DFT results

Task: estimate the DFT (r2SCAN) result for a (001) slab of Al12Si in Im-3, no. 204 (thickness t = 7.6 Å).
Answer: average nearest-neighbor distance ⟨dNN⟩ 2.689 Å, geometric slab thickness excluding atomic radii 6.355 Å and minimum atomic pair distance r_min 2.570 Å